{"formula": "Mn2HfGe4O12", "sg": "P4/nbm", "xc": "r2SCAN+U", "largest on-site spin moment (sphere-integrated) [μB]": 4.22, "mean spin splitting ⟨ΔEs⟩ of the filled bands (topmost 1 eV) [eV]": 0.008, "average spin splitting in the lowest 1 eV of unoccupied states [eV]": 0.017, "energy by which the best altermagnetic configuration is favored over the best non-altermagnetic one [meV per magnetic atom]": 0.5}
{"formula": "cobalt iridium copper silicide CoIrCuSi", "sg": "F-43m", "xc": "r²SCAN", "largest on-site spin moment (sphere-integrated) [μB]": 1.32}